{"compound": "monoclinic hafnium(IV) oxide", "space_group": "P2_1/c", "system": "C_O-F_O pair, charge +2, spin 1/2, on the O site with 3 Hf at a mean 2.08 Å and the O site with 3 Hf at a mean 2.08 Å, about C1 symmetry, nucleus: C with 1 O at 1.45 Å and 2 Hf at 2.18 to 2.20 Å, part of the defect and with the most spin", "method": "hybrid DFT (HSE06)", "A(¹³C) principal value (smallest in magnitude) [MHz]": 28.5, "principal ¹³C hyperfine coupling constant of intermediate magnitude [MHz]": 35.8, "largest-magnitude principal value of the ¹³C hyperfine tensor [MHz]": 224, "core-polarization contribution to the ¹³C isotropic hyperfine coupling constant [MHz]": -72.5}